Computed values

PBEsol gives TaMo3N4 (space group P-6m2) an electronic density of states near the Fermi level (within about 0.2 eV) of 0.328 states/eV per atom, a G_H of 242.0 GPa, a Hill-averaged Young's modulus of 597.2 GPa, a C11 of 644.0 GPa, a C12 of 203.9 GPa and a C13 of 223.0 GPa. rev-vdW-DF2 predicts that LaIn3 (space group Pm-3m) (remark: doubtful) has an electronic density of states near the Fermi level (within about 0.2 eV) of 0.562 states/eV per atom and a mean carrier speed at the Fermi energy of 4.815 10⁵ m/s.